Formula, Space group, Case, Functional, Remark, Result
a free-standing (100) film of 6 cation layers cut from antipolar orthorhombic (Pbca) ZrO2, -, "indexed on a 10.1 × 5.3 × 5.1 Å cell, with 1 × (O replaced by 2 Cl) on each face per 27 Å² cell", one-shot HSE06 on r²SCAN+rVV10 orbitals and geometries, this method missed its lab check; the k-mesh can miss a band edge, ionisation energy I from bulk E_v (mean of top and bottom faces) 9.78 eV
gaseous ZnH(OH), -, name: hydrido(hydroxo)zinc, ωB97M-V//ωB97X-D3(BJ), the ion is at best metastable, Zn 4s character of the added electron's orbital in the geometry-optimised anion 34 %; H 1s character of the added electron's orbital in the geometry-optimised anion 16 %; O 2p character of the added electron's orbital in the geometry-optimised anion 6 %; fraction of the excess-electron orbital not spanned by the occupied free-atom shells at the anion equilibrium geometry 42 %; rms radius of the added electron's orbital at the anion equilibrium geometry 2.5 Å
"(Al, Ta) co-doped rutile TiO₂ with 1 Al and 1 Ta on Ti sites in 8 formula units", -, "lowest-energy config. found, (110) film strained to match SnO₂, s.g. P1, ideal rutile axes a ≤ b", DFT (PBEsol), "not checked against measurements; functionals give different space groups; for one orientation of the dopants; the cell is polar, so this may be a frozen ferroelectric's response; undoped rutile TiO2 comes out much too soft; includes local shifts around the defects", ionic dipole moment per unit volume from formal charges 50.8 μC cm⁻²
substitutional W on the Ru site in amorphous Ru₅₀Zr₅₀, -, average over sites, r2SCAN meta-GGA, not checked against measurements; a learned potential made the glass; some hops differ from the host atom's; sites were chosen for an easy hop of the host's atom, binding energy to a neighboring Ru vacancy (positive = attractive) -0.41 eV
HfBe₂, "P6/mmm, no. 191", r2SCAN-optimized geometry, r²SCAN + Boltzmann transport with a constant relaxation time, this method missed its lab check on Hall coefficients for a constant mean free path; the lattice has imaginary phonons at 295 K in one or more functionals, "ordinary low-field Hall coefficient R_H for B ∥ a at 295 K (negative for electrons) 0.732 ×10⁻¹⁰ m³/C; ordinary part of the weak-field Hall coefficient at 295 K for H//c (R_H < 0 if electron-like) 3.48 ×10⁻¹⁰ m³/C; orientation-averaged normal Hall coefficient at 295 K (low field, negative for n-type conduction) 1.65 ×10⁻¹⁰ m³/C"
the reaction CH2CH(CH2)O* → CH2CH(CH)O* + H* on Ir(111), -, -, rev-vdW-DF2, -, "C-H separation at the saddle point for the dissociating bond 1.61 Å; rigid-slab imaginary frequency at the first-order saddle point, given as a positive number 798 cm-1; Q_ads^TS (Bader, net) -0.58 e; ΔZPE‡ (forward) -0.15 eV"
low quartz (SiO₂), -, "pair made of magnesium on the silicon site and a hydrogen interstitial (Mg_Si–Hᵢ), net magnetization 1 μB (q = +2), 0 μB (q = +1)", r2SCAN meta-GGA, it has rearranged away from the named sites; the same atoms are lower as another defect; one charge would lose its carrier to a band; from an extrapolated curve; such values missed their lab check, "E_rel (q = +2, from the q = +1 geometry) 1.11 eV; HR factor, q = +2, starting at the q = +1 geometry 29"
aqueous reaction of the HF₂⁻ ion with B(OH)₂-OSi(OH)₃ (a model cluster for borosilicate glass) that breaks the B–O bond, -, "3 additional explicit water molecules, 1 M etchant, associative mechanism", ωB97M-V/SMD//B3LYP-D4, this method missed its lab check; a lower path may exist, "contribution of the gas-phase electronic energy to Δ‡G at T = 25 °C -106.8 kJ/mol; implicit solvation term in ΔG‡ (25 °C) 79.5 kJ/mol; ZPE contribution to ΔG‡ at 25 °C 7.9 kJ/mol; thermal enthalpy term in the activation free energy at 25 °C 0.1 kJ/mol; entropic component of the activation free energy (−TΔS, 25 °C) 53.3 kJ/mol"
the reaction O2* → 2 O* on Ru(0001) precovered with 5.9 C2H5 per nm², -, 1.02 nm² cell, r²SCAN+rVV10//rev-vdW-DF2, the same calculation in rev-vdW-DF2 missed its lab check on clean surfaces' barriers; no saddle was found on the path; the top lies below the separated reactants or products, energy at the proposed path's maximum minus that of the non-interacting adsorbed products 4.20 eV
isolated neutral H–P atom pair, -, "most stable electronic state found, E = 0 for the dissociated atoms", scalar-relativistic PBE0, not checked against measurements, V(r = 0.25 Å) 252.4 eV; V(r = 0.3 Å) 178.5 eV; V(r = 0.35 Å) 132.3 eV; V(r = 0.4 Å) 100.7 eV; V(r = 0.45 Å) 77.50 eV; V(r = 0.5 Å) 59.76 eV
isolated neutral B–Xe atom pair, -, "b = 0 trajectory on the lowest electronic state found, as a function of relative translational energy", scalar-relativistic ωB97M-V, not checked against measurements, closest-approach distance at 1000 eV 0.4142 Å; closest-approach distance at 3000 eV 0.2592 Å
β-Si3N4, P63/m, "Re on Si's site, net spin 1 μB at charge -4 and 2 μB at charge -5, in a metastable form at charge -5", HSE06 hybrid DFT, one charge is never the lowest (negative U); an unsure charge correction; one charge would lose its carrier to a band, mass-weighted structural difference ΔQ = (Σ m_i ΔR_i²)^½ between charge states -4 and -5 4.14 amu^½ Å; maximum atomic displacement between charge states -4 and -5 0.53 Å
clean NiAl(110) surface, -, "reaction [C6H6N]* + HfCl4 → Cl* + [C6H6N]HfCl3 at a full inhibitor layer of aniline (bound by aniline → C6H6N* + ½ H2; 4.3 per nm²), less one molecule per cell,, lateral cell area: 0.92 nm²", optB88-vdW//r²SCAN+rVV10, "not checked against measurements; from a constrained structure, not a true saddle", apparent activation energy relative to the separated reactants -0.33 eV; barrier height measured from the adsorbed state 0.44 eV
gas-phase dissociative ionization e⁻ + Al(tBu)Cl2 → Al(tBu)Cl + Cl⁺ + 2 e⁻, -, -, ωB97M-V//ωB97X-D3(BJ), not checked against measurements, thermochemical onset at 0 K 18.10 eV
amorphous phase of In-Ga-Zn-O with 1:3:6 cation stoichiometry, -, "O atom (bonded to 2 Ga and 2 Zn; 2.52 Å from the defect) at interstitial H (charge -1; as H on metal; nearest metals Ga at 1.6 Å, Zn at 1.9 Å, Ga at 2.5 Å, Zn at 3.2 Å and Zn at 3.5 Å)", r2SCAN meta-GGA, such values missed their lab check; a learned potential made the glass; usually not the lowest form at this charge, C_Q(¹⁷O) -2.36 MHz; quadrupolar asymmetry parameter η_Q 0.64
the reaction Ru(acac)2(CO)* → Ru(acac)(CO)* + acac* on Ru/Si-terminated CsCl-type RuSi(110), -, acac: acetylacetonate, rev-vdW-DF2, this method puts whole depositions too far uphill, ΔE_rxn (species adsorbed separately) -0.33 eV